Simulation summary

crystal, case, theory, breaking Mo-F bond distance at the TS [angstrom], "abs(ν_imag) at the TS, rigid slab [cm^-1]", q_Bader(ads) at the TS [e], "ZPE correction to Ea,fwd [eV]"
the reaction MoOF4* → MoOF3* + F* on Mo(110) precovered with 10.7 Si per nm², 1.12 nm² cell, rev-vdW-DF2, 2.38, 16, -0.83, 0.00